Computed values

## L21 Cu<sub>2</sub>GaSc
HSEsol results
electronic DOS in a window of about ±0.4 eV centered on the Fermi energy: 0.250 states/eV per atom

## damiaoite (In<sub>2</sub>Pt)
optB88-vdW results
electronic DOS in a window of about ±0.4 eV centered on the Fermi energy: 0.396 states/eV per atom

## MgScPd4Ga2 [R-3m], neutral Sc vacancy, 32-atom cell
r2SCAN-L results
electronic DOS in a window of about ±0.4 eV centered on the Fermi energy: 0.471 states/eV per atom

## Ag<sub>2</sub>Ba<sub>3</sub>Mg [P4/mmm, tetragonal], gold-for-silver substitution, on 1 of 8 sublattice sites
DFT (r2SCAN) results
electronic DOS in a window of about ±0.4 eV centered on the Fermi energy: 0.860 states/eV per atom

## GaIn<sub>6</sub>Mg<sub>2</sub> [Immm, orthorhombic]
DFT (LDA) results
electronic DOS in a window of about ±0.4 eV centered on the Fermi energy: 0.420 states/eV per atom

## In<sub>4</sub>LuO<sub>2</sub>Sc<sub>4</sub>Y<sub>3</sub> [Amm2, orthorhombic]
DFT-PBEsol results
remark: doubtful: it relaxed to a cell whose proportions differ from the given one's by over 8%
electronic DOS in a window of about ±0.4 eV centered on the Fermi energy: 0.569 states/eV per atom
alloy formation enthalpy from the I4/mmm parent compounds Y<sub>2</sub>Sc<sub>2</sub>In<sub>2</sub>O and Lu<sub>2</sub>Sc<sub>2</sub>In<sub>2</sub>O: 1.027 meV atom⁻¹

## ordered W<sub>0.875</sub>Mo<sub>0.125</sub> [Im-3m, cubic]
BEEF-vdW results
electronic DOS in a window of about ±0.4 eV centered on the Fermi energy: 0.489 states/eV per atom

## 1T-HfTe2 [P-3m1]
r2SCAN+D3(BJ) results
electronic DOS in a window of about ±0.4 eV centered on the Fermi energy: 0.195 states/eV per atom

## Pt<sub>4</sub>W [C2/m, monoclinic], nickel-for-platinum substitution, on 1 of 24 sublattice sites
DFT (r2SCAN) results
electronic DOS in a window of about ±0.4 eV centered on the Fermi energy: 0.807 states/eV per atom

## AlFeMn<sub>2</sub>Nb<sub>2</sub> [Cmcm, orthorhombic]
MS1 results
electronic DOS in a window of about ±0.4 eV centered on the Fermi energy: 0.835 states/eV per atom
spin polarisation of the electronic states near the Fermi level: 13.80 %
max. atomic spin moment m<sub>s</sub>: 1.848 μB

## V5BGe3 [P63/mcm], Al substituting for B, 1 in 4
HSE12s results
electronic DOS in a window of about ±0.4 eV centered on the Fermi energy: 0.440 states/eV per atom

## C<sub>15</sub>Hf<sub>2</sub>Nb<sub>16</sub> [P1, triclinic], short dopant–dopant distance
r2SCAN+rVV10+SOC results
electronic DOS in a window of about ±0.4 eV centered on the Fermi energy: 0.302 states/eV per atom

## WC-type CMo, indium-for-molybdenum substitution, on 1 of 18 sublattice sites
hybrid DFT (HSE06) results
electronic DOS in a window of about ±0.4 eV centered on the Fermi energy: 0.194 states/eV per atom

## PtCu6 [I4/mmm], neutral Pt vacancy, 35-atom cell
DFT (r2SCAN) results
electronic DOS in a window of about ±0.4 eV centered on the Fermi energy: 0.336 states/eV per atom

## IrPd<sub>3</sub>Sc<sub>4</sub> [P4/mmm, tetragonal], neutral iridium-on-scandium antisite defect (next to 4 Ir, 4 Pd and 6 Sc), calculated in a cell of 32 atoms
DFT (r2SCAN) results
electronic DOS in a window of about ±0.4 eV centered on the Fermi energy: 0.606 states/eV per atom

## TiNb5Mo6 [Immm], neutral Mo vacancy (next to 7 Nb and 1 Ti), 24-atom cell
DFT (r2SCAN) results
electronic DOS in a window of about ±0.4 eV centered on the Fermi energy: 0.931 states/eV per atom

## shandite-type Co<sub>3</sub>Se<sub>2</sub>Sn<sub>2</sub>, neutral cobalt-on-selenium antisite defect, calculated in a cell of 28 atoms
DFT (r2SCAN) results
electronic DOS in a window of about ±0.4 eV centered on the Fermi energy: 0.404 states/eV per atom
spin polarisation of the electronic states near the Fermi level: -13.40 %
max. atomic spin moment m<sub>s</sub>: 2.035 μB

## Ta2Nb2SeS11 [Pm]
rev-vdW-DF2 results
electronic DOS in a window of about ±0.4 eV centered on the Fermi energy: 0.198 states/eV per atom
alloy formation enthalpy from the Pm parent compounds Ta<sub>4</sub>SeS<sub>11</sub> and Nb<sub>4</sub>SeS<sub>11</sub>: -0.951 meV atom⁻¹

## CrNb<sub>5</sub> [Cmmm, orthorhombic]
r2SCAN+rVV10 results
electronic DOS in a window of about ±0.4 eV centered on the Fermi energy: 1.205 states/eV per atom

## Fe<sub>6</sub>Ni<sub>2</sub>Pt [C2/m, monoclinic], gold-for-platinum substitution, on 1 of 4 sublattice sites
DFT-PBEsol results
electronic DOS in a window of about ±0.4 eV centered on the Fermi energy: 1.012 states/eV per atom
spin polarisation of the electronic states near the Fermi level: -21.75 %
total spin moment m<sub>s</sub> of the cell: 66.9 μB
max. atomic spin moment m<sub>s</sub>: 2.632 μB

## CaMn<sub>4</sub>Si<sub>4</sub>Zr [P4/mmm, tetragonal], scandium-for-zirconium substitution, on 1 of 4 sublattice sites
DFT (r2SCAN) results
electronic DOS in a window of about ±0.4 eV centered on the Fermi energy: 0.478 states/eV per atom
spin polarisation of the electronic states near the Fermi level: -29.77 %
total spin moment m<sub>s</sub> of the cell: 36.76 μB
max. atomic spin moment m<sub>s</sub>: 2.498 μB

## AuInSn [Cm], neutral Sn interstitial, 36-atom cell
WC results
electronic DOS in a window of about ±0.4 eV centered on the Fermi energy: 0.368 states/eV per atom

## La<sub>2</sub>Sb [P4/nmm, tetragonal], neutral antimony-site vacancy, calculated in a cell of 24 atoms
DFT (r2SCAN) results
electronic DOS in a window of about ±0.4 eV centered on the Fermi energy: 1.189 states/eV per atom

## Ag<sub>2</sub>NbPd<sub>5</sub> [I4/mmm, tetragonal], platinum-for-palladium substitution (next to 4 Ag, 2 Nb and 6 Pd), on 1 of 20 sublattice sites
HSEsol results
electronic DOS in a window of about ±0.4 eV centered on the Fermi energy: 0.336 states/eV per atom

## Mg3AlB8 [P6/mmm], neutral B-on-Al antisite, 48-atom cell
DFT-PBEsol results
electronic DOS in a window of about ±0.4 eV centered on the Fermi energy: 0.203 states/eV per atom

## La3Cu3Al [P21/m], neutral La vacancy (15-fold site), 28-atom cell
DFT (r2SCAN) results
electronic DOS in a window of about ±0.4 eV centered on the Fermi energy: 0.842 states/eV per atom

## CoMo<sub>2</sub>Rh [P4/mmm, tetragonal]
hybrid DFT (HSE06) results
electronic DOS in a window of about ±0.4 eV centered on the Fermi energy: 0.431 states/eV per atom

## PtPdAl [Pnma], Zn substituting for Al, 1 in 8
r2SCAN+SOC results
electronic DOS in a window of about ±0.4 eV centered on the Fermi energy: 0.333 states/eV per atom

## Ca<sub>2</sub>MgNi<sub>4</sub>Sb<sub>3</sub> [P-4m2, tetragonal]
DFT-PBEsol results
electronic DOS in a window of about ±0.4 eV centered on the Fermi energy: 0.574 states/eV per atom

## C<sub>6</sub>MoNb<sub>2</sub>Ta<sub>9</sub> [P3m1, trigonal], large pair separation
DFT-PBEsol results
electronic DOS in a window of about ±0.4 eV centered on the Fermi energy: 0.343 states/eV per atom

## Au<sub>2</sub>Cu<sub>2</sub>SbSn [I4mm, tetragonal]
DFT-PBEsol results
electronic DOS in a window of about ±0.4 eV centered on the Fermi energy: 0.332 states/eV per atom

## IrO<sub>4</sub>Ru [Cmmm, orthorhombic], nitrogen-for-oxygen substitution (next to 2 Ir and 1 Ru), on 1 of 16 sublattice sites
DFT (r2SCAN) results
electronic DOS in a window of about ±0.4 eV centered on the Fermi energy: 0.447 states/eV per atom